t-HfO₂, Au dopant on a Hf site / DFT-r2SCAN (remark: this charge state isn't settled) / r_min(Au–O), charge state q = -2 2.12 Å / off-centre displacement of the Au atom at charge -2 0.24 Å / r_min(Au–O), charge state q = -3 2.40 Å / off-centre displacement of the Au atom at charge -3 0.03 Å